Al₂Cu₂Hf₂NiRh [P4̄m2, No. 115] by PET-OMat-S (machine-learned potential) => E_f -0.6 eV/atom
manganese tetrathiomolybdate (MnMoS₄) [P2/m, No. 10] by hybrid DFT (HSE06) (remark: doubtful: it includes the strain energy of another functional's geometry) => enthalpy of mixing ΔH_mix from the R3̄m end members MnS₂ and MoS₂ 47.35 meV atom⁻¹
F₂Ra₂Se [I4/mmm, No. 139] by DFT (r2SCAN) => calculated energy gap 3.3 eV
Sb2S3 [P21/c] by r2SCAN+D3(BJ) => calculated density 4.327 g/cm^3, ⟨d_NN⟩ 2.464 Å, cell parameter a 4.252 Å, unit cell dimension b 9.821 Å, unit-cell parameter c 13.16 Å, β (conventional cell) 108.3 degrees; vs observed: Sb2S3 (orthorhombic, Pnma): density 4.64 g/cm³